crystal	system	functional	remark	result
N on O's site near the interface of amorphous SiO2 on amorphous InGaZnO4	0.8 Å into the amorphous InGaZnO4 from interface 1, at a site bonded to 1 Ga + 1 In + 1 Si	HSE06	one site in one model	integrated spin density in charge state +5 0.00 μB; nearest-neighbour distance of the N atom (N–O), q = +5 1.216 Å; net atomic charge on the N atom from IAO population analysis, charge state +5 0.36 e
O-deficient site (V_O) with 2 F added, close to the a-HfO2/a-SiO2 interface	2.7 Å from interface 1 on the amorphous HfO2 side	HSE06	one site in one model	integrated spin density in charge state +2 0.00 μB
O-deficient site (V_O) with added F close to the a-La2O3/a-SiO2 interface	0.3 Å from interface 1 on the amorphous SiO2 side	HSE06	one site in one model	integrated spin density in charge state 0 1 μB; nearest-neighbour distance of the F atom (F–La), q = 0 2.304 Å; net atomic charge on the F atom from IAO population analysis, charge state 0 -0.48 e; largest atomic Hirshfeld spin population, on Si, charge state 0 0.61 μB
interstitial O near the interface of SiO2 on the polar faces of 4H-SiC	2.2 Å into the 4H-SiC from interface 2, the C face, (000-1), of 4H-SiC against SiO2, bonded to 3 Si at charge +2, bonded to 1 C + 2 Si at charge -2	HSE06	one site in one model	integrated spin density in charge state 0 0.00 μB; nearest-neighbour distance of the O atom (O–C), q = 0 1.395 Å; net atomic charge on the O atom from IAO population analysis, charge state 0 -0.68 e
V_In defect in the vicinity of the interface between Al2O3 and the As-terminated (001) surface of In0.5Ga0.5As	depth 2.3 Å in In0.5Ga0.5As from interface 2, the lower (001) In0.5Ga0.5As face, As-terminated, in contact with Al2O3, bonded to 4 As	HSE06	one site in one model; the defect moves or rebonds away from this site	integrated spin density in charge state 0 1 μB; closest As–As distance across the vacancy at charge 0 2.48 Å; largest atomic Hirshfeld spin population, on Ga, charge state 0 0.36 μB